Computed values

* ordered W0.5Mo0.5STe (P-6m2), P = 2 GPa: LDA lowest q = 0 optical phonon frequency ν_opt (minus sign if imaginary) 37.06 cm-1